Simulation summary

Ca2MnAs2 (Cmc21), at 300 K
functional: DFT-r2SCAN
50% thermal conductivity accumulation frequency at 100 nm grain size: 64 cm⁻¹
90% thermal conductivity accumulation frequency at 100 nm grain size: 150 cm⁻¹